Simulation summary

- In2SeS, antimony-for-selenium substitution (Sb_Se) in a sheet, 25% Sb: DFT-PBE (remark: doubtful) work function 5.3 eV
- SnSiC2 (P3m1), aluminum-for-tin substitution (Al_Sn) (site 1 of 3), 1 in 9: hybrid DFT (HSE06) (remark: doubtful) net spin moment of the cell 0.000 μB, largest spin moment on one atom 0.000 μB
- LiRh2As (Fm-3m), (110) surface, 10.3 Å film: r2SCAN+rVV10 (remark: doubtful: it includes the strain energy of another functional's geometry) surface energy 1.3 J/m2
- WMoO6 (Pm), neutral O vacancy (site 6 of 6), 32-atom cell, from the pure elements: DFT-PBE (remark: doubtful: it includes the strain energy of another functional's geometry) formation energy 3.3 eV
- YRuBi (F-43m), neutral antisite bismuth on the ruthenium sublattice (Bi_Ru), 24-atom cell: DFT-PBE density of states within about 0.4 eV of the Fermi level 0.881 states/eV per atom
- InGaAlN3 (P21): PET-OMAD-S+D3(BJ) (machine-learned potential) (remark: without LO-TO splitting) highest zone-center phonon 705 cm-1
- BiSb3Se2Te4 (Cm): DFT-PBEsol lattice constant a 20.07 Å, lattice constant b 4.206 Å, lattice constant c 7.275 Å, density 6.759 g/cm³, mean distance to the nearest neighbour 2.952 Å, β of the conventional cell 96.29 °
- InAs, (110) film, about 9 Å thick, with Sb for the outermost As: HSE06@PBE calculated band gap 1.1 eV
- ZnSnSb2 (I-42d), (110) slab, 4.4 Å film: DFT (LDA) electron affinity 4.5 eV
- WMoTe2Se2, nanosheet: LAK electron affinity 3.5 eV
- CsAuO (Cmcm): HSE06@PBE calculated smallest direct gap 2.575 eV
- Ga4AlSb3As2 (Imm2): DFT-PBE energy of mixing from Ga4AlSb5 and Ga4AlAs5 in the Imm2 structure 16.59 meV/atom
- C (R-3m), nanosheet, 3 layers: rVV10 (remark: doubtful: the cell's symmetry or starting geometry may have kept it from a lower structure) height between the outermost atoms 6.990 Å, mean spacing of the layers 3.495 Å
- W2MoSi6, film, in (100) orientation,, about 12 Å thick ({112} on the underlying tetragonal axes), with Ge for the outermost Si: DFT-PBE density of states within about 0.2 eV of the Fermi level 0.362 states/eV per atom
- CaCdGeP2 (P63mc), (11-20) slab, 4.0 Å film: DFT-PBEsol surface energy 0.6 J/m2
- Pb4SO3, nanosheet: LAK ionization potential 4.3 eV